compound; space group; functional; remark; formation energy [eV/atom]
Ga4Al2N3P3; P3m1; PBE; doubtful: it includes the strain energy of another functional's geometry; -0.34
W₂Nb₂SeTe₇; #6; PET-MAD-S 1.6 (machine-learned potential); doubtful: it includes the strain energy of another functional's geometry; -0.36
VWSi₄; #65; PBE; doubtful: it includes the strain energy of another functional's geometry; -0.37
AlTaSe₄; #187; r2SCAN+D3(BJ); -; -0.66